Calculated properties

compound & symmetry & case & theory & remark & result \\
\hline
CaSSeY & P4mm, tetragonal & 2/2 superlattice & HSE06 & - & calculated band gap 0.00 eV \\
Zr4Co3Ga & P4/mmm & - & PBEsol & - & density of states within about 0.4 eV of the Fermi level 0.964 states/eV per atom; spin polarisation near the Fermi level -3.37 %; largest spin moment on one atom 0.644 μB; magnetocrystalline anisotropy (positive for an easy axis) 0.007 meV/atom; magnetocrystalline anisotropy per volume (positive for an easy axis) 0.073 MJ/m³; orbital moment of the most magnetic element 0.028 μB \\
CSiZr$_{3}$ & Cmcm, orthorhombic & - & r²SCAN-L & - & density of states within about 0.4 eV of the Fermi level 0.616 states/eV per atom \\
GePtSi$_{2}$Sr & I4mm, tetragonal & - & PBEsol & - & elastic Debye temperature 327.4 K \\
Sn2Ge2SeSTe2 & Pc & 2 + 2 superlattice & PBEsol & - & formation energy -0.26 eV/atom \\
AgGa3AsPSe2 & Pmm2 & 1 + 1 superlattice & PET-MAD-S 1.6 (machine-learned potential) & - & formation energy -0.49 eV/atom \\
Ba$_{2}$Ca$_{2}$CdMg$_{3}$ & Cmm2, orthorhombic & 2/2 superlattice & PET-OMat-S (machine-learned potential) & - & volume 35.1 Å³/atom \\
Ga$_{3}$Pd$_{2}$ & P$\bar{3}$m1, trigonal & - & PET-OMat-S (machine-learned potential) & - & shear modulus (Hill average) 29.34 GPa; Young's modulus (Hill average) 80.03 GPa; elastic constant C11 129.6 GPa; elastic constant C12 72.51 GPa; elastic constant C13 75.94 GPa; elastic constant C33 188.8 GPa \\
CoFeRu$_{4}$Sc$_{6}$ & Pmma, orthorhombic & 2/2 superlattice & r²SCAN & doubtful & volume 16.3 Å³/atom \\
LiNaO$_{6}$Ta$_{2}$ & R3, rhombohedral & 2/2 superlattice & SevenNet-l3i5 (machine-learned potential) & - & volume 11.7 Å³/atom \\
AgCs$_{3}$CuI & P4/mmm, tetragonal & 1/1 superlattice & r²SCAN & - & volume 45.1 Å³/atom \\
MoPdPt & Cmme, orthorhombic & 2/2 superlattice & r²SCAN & - & volume 15.1 Å³/atom \\
ordered WSi$_{0.5}$Ge$_{1.5}$ & Amm2, orthorhombic & - & r²SCAN & - & formation energy 0.04 eV/atom \\
GeMg$_{2}$O$_{6}$Ti & C2/m, monoclinic & 1/1 superlattice & HSE06 & - & formation energy -2.56 eV/atom \\
ordered Sc$_{0.5}$In$_{0.5}$N & Cmmm, orthorhombic & 1/1 superlattice & HSE06 & - & calculated band gap 2.50 eV \\
CoFeGeSiY & P$\bar{4}$m2, tetragonal & 1/1 superlattice & r²SCAN-L & - & density of states within about 0.4 eV of the Fermi level 0.583 states/eV per atom \\